First-principles data

With HSE06, we obtain for Sn on Hf's site next to interstitial Cu in monoclinic HfO2 in P21/c (charge 0, spin 1/2, about C1 symmetry, nucleus: O with 2 Hf at 2.02 to 2.10 Å and 1 Sn at 2.15 Å, 2.15 Å from the atom with the most spin) (remark: this charge is never the stable one) an isotropic ¹⁷O hyperfine coupling a of -84.7 MHz, an axial ¹⁷O hyperfine coupling b (A∥ = a + 2b) of -12.3 MHz, a quadrupole coupling eQVzz/h of ¹⁷O of 1.87 MHz, a field-gradient asymmetry η of 0.67, a net spin on the atom (in its Voronoi cell) of 0.079 electrons and a net s spin on the atom (in its PAW sphere) of 0.010 electrons.
With r2SCAN on HSE06 geometries, we obtain for a Ca_Al-N_O pair in α-aluminium oxide (charge +1, spin 1/2, about C1 symmetry, nucleus: O with 3 Al at 1.85 to 2.13 Å, 2.18 Å from the atom with the most spin) (remark: this charge is never the stable one; in a test radical the isotropic part was over 25% off the all-electron value) an isotropic ¹⁷O hyperfine coupling a of -104 MHz and an axial ¹⁷O hyperfine coupling b (A∥ = a + 2b) of -42.6 MHz.
Calculations on a Ca_Y-Ca_Y pair in bixbyite yttrium(III) oxide (charge -1, spin 1/2, on the Y site with 6 O at a mean 2.28 Å and the Y site with 6 O at a mean 2.28 Å, about C1 symmetry, nucleus: O with 4 Y at 2.25 to 2.37 Å, 2.89 Å from the atom with the most spin) with DD-PBE0 on HSE06 geometries (remark: this charge is never the stable one) yield an isotropic ¹⁷O hyperfine coupling a of -10.4 MHz, an axial ¹⁷O hyperfine coupling b (A∥ = a + 2b) of -9.04 MHz, a quadrupole coupling eQVzz/h of ¹⁷O of 1.04 MHz and a net spin on the atom (in its Voronoi cell) of 0.050 electrons.
With HSE06, we obtain for a Cl_O-Nb_Zr pair in monoclinic zirconium oxide (charge 0, spin 1, on the O site with 3 Zr at a mean 2.09 Å, about C1 symmetry, nucleus: O with 3 Zr at 2.14 to 2.22 Å and 1 Nb at 2.18 Å, 2.18 Å from the atom with the most spin) an isotropic ¹⁷O hyperfine coupling a of -0.23 MHz, an axial ¹⁷O hyperfine coupling b (A∥ = a + 2b) of 2.19 MHz, a quadrupole coupling eQVzz/h of ¹⁷O of 0.59 MHz, a field-gradient asymmetry η of 0.61, a net spin on the atom (in its Voronoi cell) of 0.065 electrons and a net p spin on the atom (in its PAW sphere) of 0.017 electrons.
Calculations on La on Zr's site next to Sc on Hf's site in HfZrO4 in Pc (polar orthorhombic phase, Hf and Zr in alternate (001) planes, charge -1, spin 1/2, about C1 symmetry, nucleus: O with 1 Zr at 2.11 Å, 2 Hf at 2.13 to 2.25 Å and 1 La at 2.46 Å, 4.68 Å from the atom with the most spin) with r2SCAN on HSE06 geometries (remark: this charge is never the stable one; in a test radical the isotropic part was over 25% off the all-electron value) yield an isotropic ¹⁷O hyperfine coupling a of -4.39 MHz and an axial ¹⁷O hyperfine coupling b (A∥ = a + 2b) of -3.46 MHz.
With r2SCAN on HSE06 geometries, we obtain for Re on Ti's site in tetragonal SrTiO3 in I4/mcm (charge +1, spin 1, about C1 symmetry, nucleus: O with 1 Ti at 1.91 Å, 1 Re at 2.00 Å and 2 Sr at 2.75 to 2.77 Å, 2.0 Å from the atom with the most spin) (remark: some of the distortion may be the host's own; in a test radical the isotropic part was over 25% off the all-electron value) an isotropic ¹⁷O hyperfine coupling a of -2.28 MHz and an axial ¹⁷O hyperfine coupling b (A∥ = a + 2b) of 2.00 MHz.
With PBEsol on HSE06 geometries, we obtain for Cu_Hf in hafnon (hafnium orthosilicate) (charge 0, spin 3/2, about Cs symmetry, nucleus: O with 1 Si at 1.64 Å, 1 Cu at 2.02 Å and 1 Hf at 2.27 Å, 2.02 Å from the atom with the most spin) (remark: a lower, rearranged state exists; the ground state is unsure) an isotropic ¹⁷O hyperfine coupling a of -21.8 MHz, an axial ¹⁷O hyperfine coupling b (A∥ = a + 2b) of -6.24 MHz, a quadrupole coupling eQVzz/h of ¹⁷O of 5.08 MHz and a net spin on the atom (in its Voronoi cell) of 0.145 electrons.
With DD-PBE0 on HSE06 geometries, we obtain for Ru_Zn in wurtzite zinc(II) oxide (charge 0, spin 2, about Cs symmetry, nucleus: O with 4 Zn at 1.98 to 1.99 Å, 3.11 Å from the atom with the most spin) an isotropic ¹⁷O hyperfine coupling a of -4.59 MHz, an axial ¹⁷O hyperfine coupling b (A∥ = a + 2b) of -0.82 MHz, a quadrupole coupling eQVzz/h of ¹⁷O of -0.22 MHz and a net spin on the atom (in its Voronoi cell) of 0.021 electrons.
Calculations on a Sn_Si-Cu_i pair in α-quartz silicon dioxide (charge +2, spin 1/2, about C1 symmetry, nucleus: O with 1 Si at 1.67 Å, 1 Sn at 1.97 Å and 1 Cu at 2.09 Å, 2.09 Å from the atom with the most spin) with r2SCAN on HSE06 geometries (remark: in a test radical the isotropic part was over 25% off the all-electron value) yield an isotropic ¹⁷O hyperfine coupling a of -38.2 MHz and an axial ¹⁷O hyperfine coupling b (A∥ = a + 2b) of -10.3 MHz.